## Si₇P₈ (P2₁/m)
HSE06+D3 results
lattice thermal conductivity along the a axis at 300 K from the Boltzmann transport equation with HSE06: 2.44 W/m·K
HSE06 phonon thermal conductivity in the b direction at 300 K from Boltzmann transport theory: 70.18 W/m·K
lattice thermal cond. κ_latt ∥ c (T = 300 K, HSE06, Boltzmann eq.): 15.17 W/m·K
relative contribution of four-phonon processes to the scattering of heat-carrying modes at 300 K, from the Boltzmann transport equation with HSE06: 6.0 %
κL along the highest-κL direction (BTE, HSE06, 300 K): 70.18 W/m·K
cutoff MFP giving half of the total lattice thermal conductivity at 300 K by the BTE with the HSE06 hybrid functional: 133.3 nm

## InV₃O₈ (P1)
hybrid DFT (HSE06) results
remark: without scattering by spins
lattice thermal conductivity along the a axis at 300 K from the Boltzmann transport equation with HSE06: 3.95 W/m·K
HSE06 phonon thermal conductivity in the b direction at 300 K from Boltzmann transport theory: 3.92 W/m·K
lattice thermal cond. κ_latt ∥ c (T = 300 K, HSE06, Boltzmann eq.): 2.74 W/m·K
mean phonon thermal conductivity κph at 300 K for isotopically pure material (Boltzmann transport, HSE06): 3.60 W/m·K
κL along the highest-κL direction (BTE, HSE06, 300 K): 4.30 W/m·K

## GeSi₂N₄ (R3̄)
hybrid DFT (HSE06) results
lattice thermal conductivity along the a axis at 300 K from the Boltzmann transport equation with HSE06: 58.37 W/m·K
HSE06 phonon thermal conductivity in the b direction at 300 K from Boltzmann transport theory: 58.37 W/m·K
lattice thermal cond. κ_latt ∥ c (T = 300 K, HSE06, Boltzmann eq.): 104.39 W/m·K
cutoff MFP giving half of the total lattice thermal conductivity at 300 K by the BTE with the HSE06 hybrid functional: 498.6 nm
mean phonon thermal conductivity κph at 300 K for isotopically pure material (Boltzmann transport, HSE06): 79.95 W/m·K
relative contribution of four-phonon processes to the scattering of heat-carrying modes at 300 K, from the Boltzmann transport equation with HSE06: 2.0 %

## wolframite-type NiWO₄
hybrid DFT (HSE06) results
remark: without scattering by spins
lattice thermal conductivity along the a axis at 300 K from the Boltzmann transport equation with HSE06: 7.14 W/m·K
HSE06 phonon thermal conductivity in the b direction at 300 K from Boltzmann transport theory: 5.68 W/m·K
lattice thermal cond. κ_latt ∥ c (T = 300 K, HSE06, Boltzmann eq.): 10.50 W/m·K
mean phonon thermal conductivity κph at 300 K for isotopically pure material (Boltzmann transport, HSE06): 7.83 W/m·K
κL along the highest-κL direction (BTE, HSE06, 300 K): 10.50 W/m·K